We ran r2SCAN+rVV10 on the reaction Si-O + CH3OH → Si-OCH3 + H-O of one molecule with one Si-O bond in borophosphosilicate glass with a 3:2:14 molar ratio of boron to phosphorus to silicon (model composition Si28B6P4O75) (at one 1.63 Å bond in a linkage with Si–O–P angle 151°, chosen for a low saddle-point energy, nearest neighbours 4 O for the attacked Si and 1 P plus 1 Si for the leaving O) (remark: barely checked against measurements; the glass is a bond-switching model; probably about 0.2 eV too low, to judge by coupled cluster on molecules) and found that its E(TS) − E(free molecule) − E(empty glass) is 0.20 eV and its transition-state energy above the molecule's lowest state beside the bond is 0.85 eV.
When the reaction Si-O + HCl → Si-Cl + H-O of one molecule with one Si-O bond in a-SiO2 with a low mass density (lowest of all such bonds tested) is calculated with PBE0-D3(BJ) on r2SCAN+rVV10 geometries (remark: barely checked against measurements; the glass is a bond-switching model; probably about 0.2 eV too low, to judge by coupled cluster on molecules; the attacked bond doesn't fully break), the E(TS) − E(free molecule) − E(empty glass) is 0.63 eV.
When the reaction Si-C + CH3OH → Si-OCH3 + H-C of one molecule with one Si-C bond in amorphous SiBCN with 8% H (modelled as Si28B24N54C8H10) (at one 1.9 Å bond picked as typical, with the attacked Si bonded to 3 N and 1 C, and the leaving C to 2 B and 2 Si at angles of 99°, 107° and 119° to the bond) is calculated with rev-vdW-DF2 on r2SCAN+rVV10 geometries (remark: barely checked against measurements; the glass is a bond-switching model; other bonds change too; this glass's gap and easiest reactions may be those of defects; probably about 0.2 eV too low, to judge by coupled cluster on molecules; the highest of 2 saddles), the E(TS) − E(free molecule) − E(empty glass) is 5.90 eV.
When the reaction O-H* + Ni(acac)2 → O-Ni(acac)* + Hacac (first ligand exchange) on (0001)-oriented α-Al2O3 with a hydroxylated surface, 15.3 bridge-bonded OH per nm² (slab model with a 1.37 nm² lateral cell) is calculated with HSE06-D3(BJ)//r2SCAN+rVV10 (remark: r2SCAN+rVV10 missed its lab check on barriers; a spin crossing wasn't calculated), the ETS − E(separated reactants) is -1.02 eV and the barrier for the back reaction of the adsorbed products is 0.35 eV.
We ran r2SCAN+rVV10 on the reaction Si-O + H2 → Si-H + H-O of one molecule with one Si-O bond in amorphous SiOₓ with x = 1.75 (modelled as Si40O70) (at one 1.63 Å bond picked for a low product, with the attacked Si bonded to 4 O, and the leaving O to 2 Si at an angle of 139° to the bond) (remark: barely checked against measurements; the glass is a bond-switching model; probably about 0.2 eV too low, to judge by coupled cluster on molecules) and found that its E(TS) − E(free molecule) − E(empty glass) is 2.28 eV and its transition-state energy above the molecule's lowest state beside the bond is 2.38 eV.
When the reaction Sn-O + NH3 → Sn-NH2 + H-O of one molecule with one Sn-O bond in amorphous-phase SnO2 (single reaction site picked for a low TS: breaking bond 2.05 Å, first shell of attacked Sn 5 O, first shell of leaving O 3 Sn, angles to the bond at leaving atom 106° and 126°) is calculated with PBE0-D3(BJ) on r2SCAN+rVV10 geometries (remark: barely checked against measurements; a learned potential made the glass; other bonds change too; probably about 0.2 eV too low, to judge by coupled cluster on molecules; the search is unsure in glasses with a metal; the attacked bond doesn't fully break), the E(TS) − E(free molecule) − E(empty glass) is -0.03 eV.
We ran HSE06-D3(BJ)//r2SCAN+rVV10 on the reaction Cl(g) + H* → HCl(g) (abstraction by a radical) at a surface Si atom on H-covered Si(111) (1.15 nm² cell) (remark: r2SCAN+rVV10 missed its lab check on barriers; a lower path may exist; a state is metallic, and so sensitive to the k-mesh; its electronic state is in doubt; other bonds change too) and found that its barrier height measured from the separated reactants is -0.67 eV and its transition-state energy relative to the adsorbed products is 0.70 eV.
We ran rev-vdW-DF2 on r2SCAN+rVV10 geometries on the reaction C=C + HBr → C(Br)-CH of one molecule with one C=C bond in hydrogenated amorphous carbon (a-C:H) with 36% H (modelled as C96H54) (at one 1.37 Å bond picked for a low product, with the attacked C bonded to 1 H and 2 C, and the double bond's other C to 3 C at angles of 108° and 127° to the bond) (remark: barely checked against measurements; the glass is a bond-switching model; probably about 0.2 eV too low, to judge by coupled cluster on molecules; the highest of 2 saddles) and found that its E(TS) − E(free molecule) − E(empty glass) is 1.21 eV.